DFT results

- Ca₂PdZn₄Si₃ (space group P-4m2), Al_Zn (site 1 of 3), 1 out of 12: hybrid DFT (HSE06) density of states within about 0.4 eV of the Fermi energy 0.244 states/eV per atom
- D022 NbAl3 (space group I4/mmm), As substituting for Nb, 11.1% As: HSE12s density of states within about 0.4 eV of the Fermi energy 0.160 states/eV per atom
- Mg2PdGa3 (space group P63/mmc), (10-10) surface, 4.5 Å film: r²SCAN+D3(BJ) (remark: doubtful) density of states within about 0.2 eV of the Fermi energy 0.452 states/eV per atom
- SrMoNiP2 (space group I-4m2): PET-OMat-S (machine-learned potential) cell volume per atom 18.5 Å^3/atom